formula & system & theory & remark & energy of the adsorbed products relative to the separated reactants [eV] & reaction energy to the fully separated products, referenced to the separated reactants [eV] \\
\hline
bare TiN(100) & reaction [C6H6N]* + TiBr4 → Br* + [C6H6N]TiBr3 at a full inhibitor layer of aniline (bound by aniline → C6H6N* + ½ H2; 4.5 per nm²), 1.78 nm² cell & rev-vdW-DF2//r2SCAN+rVV10 & not checked against measurements; other bonds change too & 0.52 & 1.11 \\